DFT results

r²SCAN gives triclinic Mg₃TiO₅ in P1̄ a calculated minimum direct energy gap of 3.51 eV.
r²SCAN predicts that triclinic Cu₂Hf₂O₅ in P1̄ has a calculated minimum direct energy gap of 0.73 eV.